Task: estimate the r2SCAN+rVV10//rev-vdW-DF2 result for the reaction CH3C(CH)CH2* → CH3C(CH)CH* + H* on Al/Ir-terminated IrAl(110) (remark: the same calculation in rev-vdW-DF2 missed its lab check).
Answer: energy barrier for the surface reaction from the adsorbed initial state 0.36 eV

Task: estimate the r2SCAN+rVV10 result for the Al(111) surface carrying 7.3 adsorbed hydrogen atoms per nm², with no termination before adsorption (0.83 nm² cell) (remark: a rebuilt layer, which a real surface needn't reach; from a provisional projection).
Answer: average ICOHP per intact Al–Al back bond before the surface is modified, for a lifted surface Al that goes on to bind 4 added H -2.22 eV and ICOHP_avg of the unbroken back bonds to Al following modification (raised surface Al bearing 4 added H) -0.76 eV

Q: What does DFT (r2SCAN) give for an O atom (bonded to 1 In, 1 Ga and 1 Zn; 2.94 Å from the defect) at interstitial H (charge -1; as H on metal; nearest metals Ga at 1.6 Å, Ga at 2.4 Å, Zn at 2.4 Å, Ga at 2.8 Å and Zn at 2.9 Å) in amorphous InGaZnO_x (In/Ga/Zn molar ratio 1/3/2) (remark: not checked against measurements; a learned potential made the glass; usually not the lowest form at this charge; includes a lasting rearrangement of the glass; without the cell's charged background, about 0.2 eV higher per unit of positive charge; with the core hole its sign may differ)?
A: The initial-state ΔBE(O 1s) vs. the O mean in the defect-free film is -0.17 eV and the change in the atom's initial-state O 1s binding energy on introducing the defect is -0.11 eV.

Q: What does CCSD(T)//ωB97X-D3(BJ) give for Br atom loss from gaseous RuCl3Br to form RuCl3 (remark: not checked against measurements; some of this molecule's thresholds have a large triples correction; a ground state's spin is unsure)?
A: The BDE at 0 K is 1.94 eV.

Q: What does optB88-vdW//r2SCAN+rVV10 give for Mo(CO)6 adsorbed on a full inhibitor layer of aniline (bound by aniline → C6H6N* + ½ H2; 2.6 per nm²) on Mo (110), bare (1.54 nm² cell) (remark: not checked against measurements)?
A: The molecular adsorption energy, E(surface + molecule) − E(surface) − E(molecule) is -0.60 eV.

Task: estimate the HSE06+rVV10 on r2SCAN+rVV10 geometries result for isolated Hf atom on a suspended pristine InSe monolayer (remark: the same calculation in r2SCAN+rVV10 missed its lab check; the atom pulls one of the sheet's from its place; a lower state that displaces an atom of the sheet isn't counted).
Answer: −ΔE_ads at the most stable site, relative to the free atom 4.53 eV

Q: What does r2SCAN-D4//ωB97X-D3(BJ) give for the gas-phase dissociation PhCHO → C7H5O (SMILES O=[C]c1ccccc1) + H (parent molecule: benzaldehyde) (remark: not checked against measurements)?
A: The BDE at 0 K is 3.69 eV.

Q: What does r2SCAN on r2SCAN+rVV10 geometries give for a surface O atom (bonded to H and 2 Hf; 0.3 Å below the adsorbate-free surface's top heavy atom) beside the adsorbed product of the step O-H* + SiMe3(NMe2) → O-SiMe3* + HNMe2 on hydroxylated monoclinic HfO2 (-111) facet with 2.3 terminal OH and 2.3 μ-OH groups per nm² (coverage 0.76 per nm²) (remark: the product may have lower forms)?
A: The initial-state Bader charge of O (no core hole) is -1.32 e and the final-state partial charge on O from Bader analysis, including the charge of the core hole is -0.82 e.

Q: What does ωB97M(2)//PBE0-D3(BJ) give for the gas-phase reaction GaMe2Br → GaMe2 + Br (remark: not checked against measurements)?
A: The enthalpy of bond dissociation at 298 K is 402.5 kJ mol⁻¹.

Q: What does LAK on r2SCAN geometries give for an In atom (bonded to 5 O; to 6 O without the defect; 2.39 Å from the defect) at an O vacancy (charge +2; the missing O was bonded to 1 In and 2 Ga; nearest metals Ga at 2.1 Å, In at 2.4 Å, Ga at 2.5 Å, Ga at 3.2 Å and Ga at 3.4 Å) in amorphous InGaZnO_x (In/Ga/Zn molar ratio 1/2/1) (remark: such values missed their lab check, which had only other elements; a learned potential made the glass)?
A: The nuclear quadrupole interaction constant C_Q(¹¹⁵In) is 131 MHz.

Task: estimate the optB88-vdW//r2SCAN+rVV10 result for the reaction MoCl5 → MoCl4* + Cl* at a full inhibitor layer of isopropanol (bound by iPrOH + OH* → C3H7O* + H2O; 3.6 per nm²), less one molecule per cell, on OH-terminated amorphous Al2O3 (7.2 OH nm⁻²) (1.11 nm² cell) (remark: not checked against measurements; a product has no bond to the surface, and might desorb; a surface atom is drawn up, over an unknown barrier; one patch of a glass that a learned potential made; other bonds change too; the slab has a lower form).
Answer: E(adsorbed products) − E(separated reactants) -1.83 eV

Q: What does rev-vdW-DF2 give for the C2H6/Pt(111) adsorption system?
A: The adsorption-induced change in zero-point energy is -0.01 eV, the net QTAIM charge on the adsorbate is 0.02 e, the ΔΦ (after minus before adsorption) at one adsorbate per 1.29 nm² is -0.25 eV and the largest harmonic frequency of the adsorbed species is 3013 1/cm.

Q: What does transition-state theory on RPBE//r2SCAN+rVV10 give for the etch step CCl4(g) → CCl3 (near the surface, with no covalent bond to it) + Cl (on 1 Ti), where the CCl3 is held as a cation (CCl4 breaking its C-Cl bond) on bare TiO2 anatase (101) (1.16 nm² cell) (remark: not checked against measurements; the saddle may be that of another motion)?
A: The log10 of the gas-surface reaction rate per open site in s⁻¹ at 1 Torr and 25 °C, gas phase as the initial state is -28.4, the log10 of the gas-surface reaction rate per open site in s⁻¹ at 1 Torr and 250 °C, gas phase as the initial state is -15.2 and the log10 of the gas-surface reaction rate per open site in s⁻¹ at 1 Torr and 600 °C, gas phase as the initial state is -8.0.

Q: What does r2SCAN+rVV10 on rescaled r2SCAN geometries give for H migration by the interstitial mechanism in TaB2 (space group P6/mmm) (remark: not checked against measurements; the real crystal is probably full of vacancies, unlike this ideal one)?
A: The diffusion barrier in the (001) plane without zero-point correction is 0.43 eV and the E_m in the (001) plane (incl. r2SCAN ZPE) is 0.41 eV.

Task: estimate the rev-vdW-DF2//r2SCAN+rVV10 result for the reaction La* + 3 F* + 3 Si(CH3)3(OCH3)(g) → La vacancy + La(OCH3)3(g) + 3 SiF(CH3)3(g) at a top La atom (originally bonded to 9 F) on (0001)-oriented LaF3 surface (1.33 nm² cell) (remark: r2SCAN+rVV10 missed its lab check on which materials etch).
Answer: ΔE_rxn per atom removed (overall reaction) 5.70 eV

Task: estimate the rev-vdW-DF2 result for Al(acac)(CH3)2 adsorbed on Al-terminated θ-CuAl2(001) (acac: acetylacetonate).
Answer: adsorption-induced change in zero-point energy -0.01 eV, net QTAIM charge on the adsorbate -1.69 e, ΔΦ (after minus before adsorption) at one adsorbate per 1.83 nm² -0.15 eV and largest harmonic frequency of the adsorbed species 3059 1/cm

Q: What does r2SCAN+rVV10 give for EtSH adsorbed on bare β-Mo2N(001) (coverage 0.69 per nm², intact) (remark: this method missed its lab check; the surface is metastable, as it has a lower form; at best metastable, as a reacted form is lower in r2SCAN+rVV10)?
A: The adsorption energy E_ads (negative = exothermic) is -1.34 eV.

Q: What does r2SCAN+rVV10 give for the band of the skeletal bend at CH bonded to two C (mixed with the C-C stretch of CH bonded to two C; skeletal bend at C bonded to two C and Si; the highest in wavenumber of 3 such; one mode per cell) at the reacting site after the step O-H* + SiPh(OMe)3 → O-SiPh(OMe)2* + MeOH on amorphous SiO2 surface with 4.1 OH groups per nm² (1.5 nm² cell) (remark: such values missed their lab check in r2SCAN+rVV10; one small patch, and a learned potential made the glass; the product may have lower forms)?
A: The band position (harmonic approximation) is 1015 1/cm and the harmonic wavenumber ν̃ of the deuterated analogue (D instead of H) is 971 1/cm.

Task: estimate the r2SCAN+rVV10 result for the reaction Si-O + H2O → Si-OH + H-O of one molecule with one Si-O bond in amorphous CaMgSi2O6 (at one 1.62 Å bond picked as typical, with the attacked Si bonded to 4 O, and the leaving O to 1 Si and 2 Ca at angles of 94° and 108° to the bond) (remark: barely checked against measurements; a learned potential made the glass; other bonds change too; probably about 0.2 eV too low, to judge by coupled cluster on molecules; the search is unsure in glasses with a metal; the highest of 2 saddles; a higher saddle may lie on the way).
Answer: transition-state energy relative to the gas-phase molecule and pristine glass 1.04 eV

Task: estimate the B2GP-PLYP-D3(BJ)//ωB97X-D3(BJ) result for the gas-phase dissociative electron attachment e⁻ + Pd(allyl)(NH2) → Pd(allyl) + NH2⁻ (remark: not checked against measurements).
Answer: thermodynamic threshold energy at 0 K 2.40 eV

Q: What does DFT (r2SCAN) give for InGaZnO4 (R3m) with Ge on 6.25% of the In sites (7.7×10²⁰ cm⁻³) (crystal with Ga and Zn in separate layers, periodic array of neutral dopants, at the undoped r2SCAN lattice, no spin-orbit coupling) (remark: not checked against measurements)?
A: The Fermi level relative to the conduction band minimum of the undoped host at the same electron concentration with a jellium background is 1.003 eV.

Q: What does transition-state theory on HSE06-D3(BJ)//r2SCAN+rVV10 give for the reaction Ge-H* + Sn(NMe2)4 → Ge-Sn(NMe2)3* + HNMe2 (ligand exchange on a hydrogen-ended surface) on dimerized Ge(100)-(2×1), θ(H) = 1 ML, one H on every dimer atom (1.28 nm² cell) (remark: not checked against measurements)?
A: The log10(k/s⁻¹) from the adsorbed state at 100 °C is 9.8, the log10(k/s⁻¹) from the adsorbed state at 200 °C is 10.4, the log10(k/s⁻¹) from the adsorbed state at 300 °C is 10.8 and the log10(k/s⁻¹) from the adsorbed state at 400 °C is 11.0.

Q: What does r2SCAN+rVV10 give for In-substituted Al0.83Sc0.17N in the layered hexagonal phase, kept flat, with In at 4.17% cation-site occupancy (stress-free, one quasi-random Al38Sc8In2N48 cell) (remark: not checked against measurements)?
A: The lattice constant a is 3.376 Å and the c-axis lattice constant is 4.259 Å.

Task: estimate the scalar-relativistic MP2 result for a neutral Zn atom interacting with a neutral Zr atom in vacuum (lowest electronic state found, spin-unrestricted) (remark: unlike r2SCAN's).
Answer: twice the total spin projection (2S_z) at 1.3 Å 0.00, twice the total spin projection (2S_z) at 1.4 Å 0.00, twice the total spin projection (2S_z) at 1.5 Å 0.00 and twice the total spin projection (2S_z) at 1.6 Å 0.00

Task: estimate the ωB97M-V without VV10//ωB97X-D3(BJ) result for gaseous GeH2I2 (name: diiodogermane) (remark: not checked against measurements).
Answer: average static electronic dipole polarizability 15.3 Å³

Q: What does ωB97M-V/SMD//B3LYP-D4 give for the Si–O bond-breaking step in the wet etching of SiO2 (modeled by the Si(OSiH3)2(OH)-OSiH3 cluster) by aqueous HF with HCl (3 further explicit waters, etchant at 1 mol/L, its parts already together, associative path) (remark: this method missed its lab check)?
A: The relative electronic energy of TS4 (Si–O bond breaking, separated reactants set to zero) is -38.8 kJ mol⁻¹ and the electronic energy of the product complex relative to the isolated reactants is -68.1 kJ mol⁻¹.

Q: What does DFT (LDA) give for TiO2 (anatase, 8 f.u.) with Ti partially replaced by 1 Er and 1 Ta (lowest arrangement found, stress-free, space group P1, the ideal anatase cell's axes a ≤ b) (remark: not checked against measurements)?
A: The a is 3.762 Å, the lattice parameter b is 3.803 Å, the c lattice parameter is 9.953 Å, the V/f.u. is 35.59 Å³ and the largest cell-angle deviation Δθ_max from 90° is 0.5 degrees.

Task: estimate the DFT (LDA) result for polar o-ZrO2 co-doped on the cation sublattice with Gd (6.25%) and Nb (6.25%) (stress-free, one quasi-random Zr28Gd2Nb2O64 cell).
Answer: ε_r^S (static, mean) 25.6, ε_11^S (static, a = long axis) 22.1, static relative permittivity ε_r along the b axis at constant strain 28.1 and ε_c at fixed strain (static, polar axis) 26.7

Task: estimate the ωB97M-V//ωB97X-D3(BJ) result for gaseous SbH2Et (name: ethyldihydridoantimony).
Answer: positive-ion energy change on relaxing from the neutral's geometry -0.47 eV

Task: estimate the LC-ωPBE-D3(BJ)/SMD//B3LYP-D4 with no outer waters and a literature proton hydration energy result for the aqueous equilibrium [Ru(NO3)(H2O)5]²⁺ ⇌ [Ru(NO3)(OH)(H2O)4]⁺ + H⁺ (ligand, in any protonation state: nitrate) (remark: the same calculation in ωB97M-V/SMD missed its lab check; the method's mean absolute error on like measurements is 4.1 log units; a structure keeps a stray imaginary mode).
Answer: pKa value at 25 °C -1.5

Q: What does r2SCAN with HSE06 band edges give for interstitial Ti in alpha-Si3N4 (space group P31c) (in the growth that favours it most, with chemical potentials relative to the elements of -1.67 eV for Ti) (remark: a lower state may be missing; an unsure finite-size correction; not checked against measurements)?
A: The formation energy in the +3 charge state with the Fermi level at the valence band maximum is -3.02 eV and the formation energy in the -4 charge state with the Fermi level at the valence band maximum is 28.19 eV.

Task: estimate the DFT (r2SCAN) result for a Ga atom (bonded to 4 O; 3.46 Å from the defect) at an O vacancy holding one H (charge +1; as H on metal; the missing O was bonded to 3 In; nearest metals In at 2.0 Å, In at 2.0 Å, In at 2.2 Å, Ga at 3.5 Å and Zn at 3.7 Å) in amorphous InGaZnO_x (In/Ga/Zn molar ratio 3/1/2) (remark: such values missed their lab check; a learned potential made the glass).
Answer: gallium-71 quadrupolar coupling C_Q -12.5 MHz and EFG tensor asymmetry 0.68